Calculated properties

At the PBE+D3(BJ) level, a sheet of HfZr2Se6 (space group R-3) (1 layer) shows a cleaving energy of 0.44 J m-2.
According to PBE+D3(BJ), a neutral vacancy on the niobium sublattice in MoNbS4 (space group Pmma) (relative to the pure elements, supercell of 24 atoms) has a formation energy E_f of 6.71 eV.
At the DFT (PBE) level, a sheet of Bi2Se3 shows a calculated largest energy gap near the Fermi level of 0.855 eV and a calculated HOMO-LUMO gap of 0.855 eV.
At the DFT (PBE) level, Al4As2GaP3 (space group Imm2) shows an atomic volume of 21.9 Å³/atom.